monoclinic TiTa$_2$Nb$_2$N$_5$ (C2/m, no. 12) by DFT (PBEsol) -> density of electronic states g(E) within roughly 0.2 eV on either side of the Fermi level 0.352 states/eV per atom
cubic PdPt$_3$ (Fm$\bar{3}$m, no. 225) by DFT (PBEsol) -> density of electronic states g(E) within roughly 0.2 eV on either side of the Fermi level 0.952 states/eV per atom, mean Fermi speed 4.662 10⁵ m/s
orthorhombic MnFePtNi (Pmmm, no. 47), ε$_{biax}$ = +2.4% in the (010) plane by WC -> density of electronic states g(E) within roughly 0.2 eV on either side of the Fermi level 1.094 states/eV per atom, mean Fermi speed 2.921 10⁵ m/s, spin polarisation near the Fermi level -36.98 %, largest local magnetic moment (spin contribution) 3.261 Bohr magnetons
tetragonal La$_2$MnFeO$_6$ (P4/mmm, no. 123) by vdW-DF-cx -> density of electronic states g(E) within roughly 0.2 eV on either side of the Fermi level 0.308 states/eV per atom, spin polarisation near the Fermi level -43.04 %, largest local magnetic moment (spin contribution) 3.057 Bohr magnetons
SrMg (Pm-3m), at 4 GPa by DFT (PBE) -> density of electronic states g(E) within roughly 0.2 eV on either side of the Fermi level 0.778 states/eV per atom, mean Fermi speed 4.791 10⁵ m/s
trigonal GeNb$_3$C$_3$Sn (P3m1, no. 156) by DFT (LDA) -> density of electronic states g(E) within roughly 0.2 eV on either side of the Fermi level 0.498 states/eV per atom
monoclinic TiVGe$_2$Si$_2$ (C2, no. 5) by revPBE -> density of electronic states g(E) within roughly 0.2 eV on either side of the Fermi level 0.352 states/eV per atom
trigonal CrMnSTe (P3m1, no. 156) by revPBE -> density of electronic states g(E) within roughly 0.2 eV on either side of the Fermi level 0.505 states/eV per atom, mean Fermi speed 2.710 10⁵ m/s, spin polarisation near the Fermi level -70.18 %, largest local magnetic moment (spin contribution) 3.608 Bohr magnetons